Calculated properties

1. DyNbO4 [P2/c, monoclinic]: DFT-PBEsol mass per unit volume 7.316 g/cc, average nearest-neighbor distance ⟨d_NN⟩ 1.969 Å, unit-cell edge length a 5.100 Å, length of lattice vector b 5.404 Å, cell length c 5.293 Å, angle between the a and c axes of the conventional cell 96.30 deg
2. TaFe3 [Fm-3m]: DFT-PBEsol mass per unit volume 11.76 g/cc, average nearest-neighbor distance ⟨d_NN⟩ 2.519 Å, unit-cell edge length a 5.817 Å, average nearest-neighbor distance around Ta (CN = 8) 2.519 Å, average nearest-neighbor distance around Fe (CN = 8) 2.519 Å
3. SnGe5N8 [Pm]: DFT-PBEsol mass per unit volume 5.411 g/cc, average nearest-neighbor distance ⟨d_NN⟩ 1.851 Å, unit-cell edge length a 8.105 Å, length of lattice vector b 3.139 Å, cell length c 8.201 Å, angle between the a and c axes of the conventional cell 119.1 deg
4. La3GdPt4Bi4 [P-43m, cubic]: DFT-PBE mass per unit volume 10.93 g/cc, average nearest-neighbor distance ⟨d_NN⟩ 2.979 Å, unit-cell edge length a 6.929 Å, average nearest-neighbor distance around Gd (CN = 4) 2.935 Å, average nearest-neighbor distance around La (CN = 4) 3.023 Å